Simulation summary

Compound & System & Method & Remark & C_Q (e²qQ/h) of ⁷¹Ga [MHz] \\
\hline
non-crystalline InGaZnO4 formed by cooling at 270 kelvin per picosecond & Ga atom (bonded to 4 O at 1.84 to 1.91 Å), defect-free, melt-quenched sample 2 & LAK on r²SCAN geometries & such values missed their lab check; a learned potential made the glass; the sign means little, as η is near 1 & -17.3 \\